Computed values

compound & symmetry & case & method & cell volume per atom [Å^3/atom] \\
\hline
Ge4Sn & C2/m, No. 12 & - & PET-OMat-S (machine-learned potential) & 26 \\
Zn2Cd3SSe4 & Imm2, No. 44 & -0.75% (001) biaxial strain & PET-OMAD-S+D3(BJ) (machine-learned potential) & 24 \\